Simulation summary

Calculations on Heusler InNi$_{2}$Mg (100) (2 Ni termination above MgIn) with r2SCAN meta-GGA yield a work function of 4.46 eV.
With r2SCAN meta-GGA, we obtain for ZnCu$_{2}$Zr (111) [Fm-3m, no. 225] (Cu termination above Zn) a work function of 3.75 eV.
Calculations on Ge$_{2}$Sb$_{2}$S$_{5}$ (11-21) [P-3m1, no. 164] (a half-occupied layer of S termination above Sb, S and Ge) with r2SCAN+rVV10 yield a work function of 4.79 eV.
With r2SCAN meta-GGA, we obtain for the (001) surface of Gd3Co2Ge4 [C2/m] (ending in Ge over Gd) a work function of 4.18 eV.
Calculations on pyrite-type NiP$_{2}$ (111) (3 P termination above P) with r2SCAN meta-GGA yield a work function of 5.10 eV.
Calculations on Bi$_{4}$Pt$_{3}$La$_{3}$ (100) [I-43d, no. 220] (a half-occupied layer of La$_{2}$Pt$_{2}$ termination above 2 Bi) with r2SCAN+rVV10 yield a work function of 3.85 eV.
Calculations on GaCoU (11-21) [P-62m, no. 189] (2 Co termination above 2 U) with r2SCAN meta-GGA yield a work function of 3.17 eV.
With r2SCAN meta-GGA, we obtain for InPdHo (11-20) [P-62m, no. 189] (2 Ho termination above In) a work function of 3.55 eV.
Calculations on WNb$_{9}$O$_{25}$ (001) [C2, no. 5] (a half-occupied layer of O termination above a half-occupied layer of O and W) with r2SCAN+U yield a work function of 7.27 eV.
Calculations on PaC$_{2}$ (110) [I4/mmm, no. 139] (PaC$_{2}$ termination above PaC$_{2}$) with r2SCAN meta-GGA yield a work function of 2.27 eV.
With r2SCAN meta-GGA, we obtain for Hf$_{3}$P$_{2}$ (100) [Pnma, no. 62] (Hf termination above P) a work function of 3.97 eV.
With r2SCAN meta-GGA, we obtain for NiWP$_{2}$ (0001) [P6$_{3}$/mmc, no. 194] (Ni termination above P) a work function of 4.66 eV.